First-principles data

α-quartz SiO2(10-10) with 7.6 vicinal silanols per nm², after replacing 0.8 OH per nm² by Cl, 1.31 nm² cell
functional: r2SCAN+rVV10
mean Bader charge per added chlorine atom bonded to 1 Si: -0.77 e
r(Cl-Si), average bond length for added Cl atoms bonded to 1 Si: 2.055 Å